Calculated properties

formula	system	theory	remark	log10 of the rate constant from the adsorbed state in s⁻¹ at 400 °C
methylated amorphous SiO2 (a model of SiOCH), with 2.8 Si-CH3 and 1.4 OH per nm²	reaction O-[C4H12NSi]* + MoCl5 → O-MoCl4* + [C4H12NSi]Cl at a full inhibitor layer of bis(dimethylamino)dimethylsilane (bound by SiMe2(NMe2)2 + H* → SiC4H12N* + C2H7N; 0.7 per nm²), 1.45 nm² cell, gas at 10 Pa	transition-state theory on optB88-vdW//r²SCAN+rVV10	not checked against measurements; one patch of a glass that a learned potential made; the adsorbed precursor is ionized, so this holds only at about one per cell; the slab may have a lower form; with estimated vibrations	-8.4